1. CuSrGe₂Si [I4mm]: N12 computed band-gap energy 0.00 eV
2. CoNiPd [Imm2]: DFT-HSE06 computed band-gap energy 0.00 eV
3. L10 CoPt [P4/mmm], +1.2% uniaxial strain along [110]: DFT-PBEsol computed band-gap energy 0.00 eV; vs experiment: unstrained CoPt (phase not stated): band gap 0 eV (metallic, no gap)
4. Cu₂OSe [Cc]: DFT-PBEsol computed band-gap energy 0.00 eV
5. Pd₂ZrMg [P4/mmm]: DFT-HSE06 computed band-gap energy 0.00 eV
6. monoclinic Y₂O₃: PBE0 computed band-gap energy 6.36 eV; vs experiment: Y2O3 (cubic, Ia-3): band gap 5.6 eV
7. AlRhZrCa [F4̄3m]: TASK computed band-gap energy 1.26 eV
8. La3GaC [Pm-3m]: DFT-r2SCAN computed band-gap energy 0.00 eV